Zr3Au [P4/mmm], on the lattice of Nb3Au; DFT-LDA; density of states within about 0.2 eV of the Fermi level: 1.005 states/eV per atom; mean Fermi velocity: 3.772 10⁵ m/s
Co4NbV3 [I4/mmm]; GGA-PBEsol; density of states within about 0.2 eV of the Fermi level: 1.118 states/eV per atom
B3AlNSb3 [R3m]; TM; density of states within about 0.2 eV of the Fermi level: 0.315 states/eV per atom
Ti2GaC [R3m]; TM; density of states within about 0.2 eV of the Fermi level: 0.321 states/eV per atom; mean Fermi velocity: 4.471 10⁵ m/s
B2 AuMg [Pm-3m], +2.25% biaxial strain in the (001) plane; GGA-PBEsol; density of states within about 0.2 eV of the Fermi level: 0.282 states/eV per atom; mean Fermi velocity: 13.41 10⁵ m/s; energy relative to the unstrained cell: 3.119 meV/atom; mean in-plane stress, positive in tension: 1.609 GPa
HfNbC2 [R-3m], +3% biaxial strain in the (11-20) plane; rSCAN (remark: doubtful: the average over energy may be far from the value at the Fermi level itself, and can even change the other way); density of states within about 0.2 eV of the Fermi level: 0.329 states/eV per atom
LaMgPd2Zn [I-4m2]; DFT-LDA; density of states within about 0.2 eV of the Fermi level: 0.491 states/eV per atom
Ca4Zn [I4/mmm]; MS-PBEl; density of states within about 0.2 eV of the Fermi level: 0.897 states/eV per atom